Computed values

orthorhombic InGa₃NP₂As [Pmm2] by PET-OMAD-S (machine-learned potential) → mean atomic volume 19 Å³ per atom